- monoclinic HfO2, Cu_i–La_Hf, charge +1, spin 1/2, about C1 symmetry, nucleus: O with 1 Cu at 1.91 Å, 2 Hf at 2.14 to 2.15 Å and 1 La at 2.42 Å, 1.91 Å from the atom with the most spin: r²SCAN on HSE06 geometries (remark: the sign means little, as η is near 1) quadrupole coupling eQVzz/h of ¹⁷O 4.36 MHz